α-cristobalite SiO2(101) with 4.9 F per nm², etch step (*O)2SiF2 + HF(g) + H2O(g) → (*O)SiF3 + *OH + H2O(g) (HF breaking the Si-O back bond, with H2O as the proton's relay; once the site has reacted with 1 HF), 1.63 nm² cell / rev-vdW-DF2//r²SCAN+rVV10 (remark: not checked against measurements) / co-adsorption energy of both molecules before reaction (negative if bound): -0.79 eV / ΔE (separated reactants → separated products): -0.18 eV / minimum ΔE_rxn over the sites sampled (separated reactants → separated products): -0.46 eV / energy of the adsorbed products relative to the separated reactants, before desorption: -0.63 eV